DFT results

r2SCAN run on amorphous indium zinc oxide with an atomic In:Zn ratio of 1:3, Zn atom (bonded to 5 O at 1.96 to 2.16 Å), defect-free, quenched sample 6 (remark: such values missed their lab check; a learned potential made the glass) finished: ⁶⁷Zn NQCC (C_Q) = 25.4 MHz, η_Q = 0.48
HSE06 on r2SCAN geometries run on amorphous Ga-Zn oxide (Ga:Zn = 1:1), Zn atom (bonded to 4 O and 1 H; to 5 O without the defect; 1.89 Å from the defect) at an O vacancy with one H 2.2 Å away (charge -1; as H on metal; the missing O was bonded to 1 Ga and 3 Zn; the metals nearest to the vacant site are Zn at 1.5 Å, Zn at 1.9 Å, Zn at 2.1 Å, Ga at 2.3 Å and Ga at 3.4 Å) (remark: such values missed their lab check; a learned potential made the glass; the structure isn't a minimum in HSE06; metals trap two of the electrons; the sign means little, as η is near 1) finished: ⁶⁷Zn NQCC (C_Q) = -15.6 MHz
LAK on r2SCAN geometries run on amorphous Ga-Zn oxide (Ga:Zn = 1:2), Zn atom (bonded to 4 O; 3.38 Å from the defect) at an O vacancy holding two H (charge +2; as one H on metal and a hydroxyl; the missing O was bonded to 1 Ga and 3 Zn; nearest metals Ga at 1.7 Å, Zn at 2.3 Å, Zn at 2.8 Å, Zn at 3.0 Å and Zn at 3.4 Å) (remark: such values missed their lab check; a learned potential made the glass) finished: ⁶⁷Zn NQCC (C_Q) = -14.4 MHz
HSE06 on r2SCAN geometries run on amorphous indium zinc oxide with an atomic In:Zn ratio of 1:5, Zn atom (bonded to 4 O; 2.79 Å from the defect) at an O vacancy holding two H (charge +2; as one H on metal and a hydroxyl; the missing O was bonded to 4 Zn; nearest metals Zn at 1.7 Å, Zn at 2.0 Å, Zn at 2.2 Å, Zn at 2.6 Å and In at 3.1 Å) (remark: such values missed their lab check; a learned potential made the glass; includes a lasting rearrangement of the glass) finished: ⁶⁷Zn NQCC (C_Q) = 18.3 MHz
r2SCAN run on amorphous In-Ga-Zn oxide (In:Ga:Zn = 1:3:6), Zn atom (bonded to 4 O; 2.45 Å from the defect) at an O vacancy holding two H (charge +2; as one H on metal and a hydroxyl; the missing O was bonded to 4 Zn; nearest metals Zn at 1.8 Å, Zn at 2.1 Å, Zn at 2.7 Å, Zn at 2.9 Å and Ga at 3.5 Å) (remark: such values missed their lab check; a learned potential made the glass) finished: ⁶⁷Zn NQCC (C_Q) = 28.7 MHz, η_Q = 0.62
r2SCAN run on amorphous gallium zinc oxide with an atomic Ga:Zn ratio of 1:5, Zn atom (bonded to 4 O at 1.90 to 2.34 Å), defect-free, quenched sample 4 (remark: such values missed their lab check; a learned potential made the glass) finished: ⁶⁷Zn NQCC (C_Q) = 22.7 MHz, η_Q = 0.48
r2SCAN run on amorphous indium gallium zinc oxide with an atomic ratio of In:Ga:Zn = 3:1:1, Zn atom (bonded to 5 O; 3.93 Å from the defect) at an O vacancy (charge 0; the missing O was bonded to 2 In and 2 Zn; nearest metals In at 1.6 Å, In at 1.8 Å, Zn at 2.3 Å, Zn at 2.5 Å and Zn at 3.2 Å) (remark: such values missed their lab check; a learned potential made the glass; includes a lasting rearrangement of the glass) finished: ⁶⁷Zn NQCC (C_Q) = -15.9 MHz, η_Q = 0.78
LAK on r2SCAN geometries run on amorphous indium zinc oxide with an atomic In:Zn ratio of 1:1, Zn atom (bonded to 4 O; to 5 O without the defect; 2.46 Å from the defect) at an O vacancy (charge +2; the missing O was bonded to 2 In and 2 Zn; nearest metals In at 2.2 Å, Zn at 2.3 Å, Zn at 2.5 Å, In at 2.7 Å and Zn at 2.9 Å) (remark: such values missed their lab check; a learned potential made the glass; includes a lasting rearrangement of the glass) finished: ⁶⁷Zn NQCC (C_Q) = 41.6 MHz